Simulation summary

hybrid DFT (HSE06) run on PuOBr (P4/nmm), (100) surface, 10.1 Å film finished: ionization potential = 4.4 eV
hybrid DFT (HSE06) run on EuZnSbF, thin film exposing the (100) face, about 8 Å thick, with As for the outermost Sb finished: net magnetic moment = 1.8 μB per atom
SevenNet-0 (machine-learned potential) run on monoclinic Ag4Al (C2/m, no. 12), Zn-on-Ag substitution (ZnAg), 1 in 24 finished: substitution energy = -0.1 eV
MACE-MPA-0 (machine-learned potential) run on Ti2TaMn (P4/mmm) finished: lowest optical phonon at the zone centre (negative if imaginary) = 112.1 cm⁻¹
DFT (r2SCAN) run on Sc5BiTe4 (Immm) finished: volume = 26 Å³ per atom
DFT (PBEsol) run on tetragonal Fe4Al3B2 (P4/mmm, no. 123), Sn-on-Al substitution (SnAl) (next to 2 Al, 4 B and 8 Fe), 1 in 12 finished: density of states within about 0.4 eV of the Fermi level = 0.598 states/eV per atom
DFT (LDA) run on Pd3AsSe (C2/m), (001) surface, 12.8 Å film finished: density of states within about 0.2 eV of the Fermi level = 0.616 states/eV per atom
B1WC run on monoclinic Lu4Te3S4 (C2/m, no. 12) finished: median energy of the optical transitions = 5.466 eV
DFT (r2SCAN) run on tetragonal Rh4PtGa5(110) (P4/mmm, no. 123), 8.3 Å film finished: surface energy = 1.4 J/m²
r2SCAN+rVV10 run on orthorhombic SnGe2Si5 (Pmm2, no. 25), C-on-Ge substitution (CGe) (site 2 of 2), 1 in 8 finished: substitution energy = 1.7 eV
DFT (r2SCAN) run on Pb3O4 (Pbam), B substituting for O (4-fold site), 1 in 16 finished: substitution energy = 6.1 eV
DFT (r2SCAN) run on Ba2ScPbO6 (Fm-3m), neutral H interstitial, 40-atom cell (remark: doubtful: the average over energy may be far from the value at the Fermi level itself, and can even change the other way) finished: density of states within about 0.4 eV of the Fermi level = 0.716 states/eV per atom
DD-RSH-CAM run on tetragonal InAl5As6 (P-4m2, no. 115) finished: theoretical widest gap near the Fermi level = 2.167 eV, theoretical gap between filled and empty levels = 2.167 eV
DFT (r2SCAN) run on MgHg2ZnS4 (R3m), (11-20) surface, 8.0 Å film finished: ionization potential = 6.2 eV
HSE06+D3(BJ) run on trigonal Li2RuBr6 (P-31m, no. 162) finished: net magnetic moment = 0.2 μB per atom
PET-OMat-S (machine-learned potential) run on orthorhombic Ti2Cr2GaS8 (Imm2, no. 44), Se-on-S substitution (SeS) (next to 2 Cr, 1 Ga and 1 Ti), 1 in 16 finished: substitution energy = 0.3 eV